First-principles data

Crystal	System	Functional	Remark	Change in enthalpy on reaction, ΔH, at 298 K [eV]
reaction NiCp2(g) + CH3CH(CH3)OH(g) → Ni(s) + 2 CpH(g) + CH3C(CH3)O(g)	-	CCSD(T) with measured sublimation enthalpies	-	0.50
reaction 1/2 [Cu(Me-amd)]2(g) + 1/2 B2H6(g) → Cu(s) + BH2N(C(CH3)(NCH3))(CH3)(g) + 1/2 H2(g)	Me-amd: N,N'-dimethylacetamidinate	CCSD(T) with measured sublimation enthalpies	-	-0.64
W deposition via WCl5(g) + 5/2 Al(CH3)3(g) → W(s) + 5/2 Al(CH3)Cl2(g) + 5/2 C2H6(g)	-	ωB97M-V with measured sublimation enthalpies	this method missed its lab check	-7.05
reaction CoCp(CO)2(g) + 12 N2O(g) → Co(s) + 7 CO2(g) + 5/2 H2(g) + 12 N2(g)	-	ωB97M-V with measured sublimation enthalpies	this method missed its lab check	-38.27
reaction 5 TiCpCl3(g) + 31/2 Si2H6(g) → Ti5Si3(s) + 5 cyclo[CH(SiH3)CHCHCHCH](g) + 15/2 SiCl2(g) + 8 H2(g) + 31/2 SiH4(g)	-	CCSD(T) with measured sublimation enthalpies and rev-vdW-DF2's formation energy of the solid	-	13.14